Simulation summary

OFR2 run on FePt2Ni (P4/mmm), -1.5% uniaxial strain along [001] finished: net spin moment = 1.19 μB/atom
r²SCAN+rVV10 run on InMnGaF₆ (P312), -1.5% (0001) biaxial strain finished: net spin moment = 0.56 μB/atom
PBEsol+U run on BaFeTeO6 (P312) finished: net spin moment = 0.44 μB/atom
r2SCAN run on ZrVNi₂Ge₄ (P4mm), keeping the ZrTiNi₂Ge₄ lattice finished: net spin moment = 0.23 μB/atom
BLYP run on Ag₂CoSn (P6₃/mmc) (remark: doubtful) finished: net spin moment = 0.00 μB/atom
SCAN+rVV10 run on Fe₃Co₂Pd (P2/m) finished: net spin moment = 2.15 μB/atom
LDA run on Y₃Fe₂Zn (P4/mmm) finished: net spin moment = 0.55 μB/atom
LDA run on Co3Ga2Ge (Cmmm), +2.4% shear strain between [100] and [001] finished: net spin moment = 0.25 μB/atom
PBEsol run on KNdTe₂ (R-3m) finished: net spin moment = 0.75 μB/atom
r2SCAN run on Mn₂GaGe (I4mm) finished: net spin moment = 1.67 μB/atom
HSE06 run on paramontroseite vanadium(IV) oxide finished: net spin moment = 0.33 μB/atom
MS-B86bl run on Mo₂TiS₃Se₃ (R3), keeping the Zr₂TiS₃Se₃ lattice finished: net spin moment = 0.44 μB/atom
LDA+U run on KGdTe₂ (R-3m), +1.6% strain applied along the [0001] axis finished: net spin moment = 1.75 μB/atom
MS-PBEl run on CrAsS₄ (C2/m) finished: net spin moment = 0.44 μB/atom
LDA (VWN) run on VPt₂S₃Se₃ (P3m1) finished: net spin moment = 0.13 μB/atom
PBEsol run on Ca₅VO₆ (C2/m), -1% strain applied along the [010] axis (remark: not the ground state) finished: net spin moment = 0.25 μB/atom